| Crystal | Case | Method | Remark | Stretching constant k(Ti–As) for the 4th nearest As among atoms neighboring Ti or its starting site [eV/Å²] | Stretching constant k(Ti–As) for the 5th nearest As among atoms neighboring Ti or its starting site [eV/Å²] | Stretching constant k(Ti–As) for the 6th nearest As among atoms neighboring Ti or its starting site [eV/Å²] | Stretching constant k(Ti–As) for the 7th nearest As among atoms neighboring Ti or its starting site [eV/Å²] |
|---|---|---|---|---|---|---|---|
| cubic AsB | point defect Ti$_{B}$, charge-neutral, 1 unpaired spin, Ti relaxed off-center to an interstitial-like position next to a vacancy | DFT-PBEsol | its small supercell probably lowers the symmetry; rough, as its electronic state depends on the k-points; sensitive to a small gap between the defect's levels | 6.2 | 6.4 | 5.3 | 0.6 |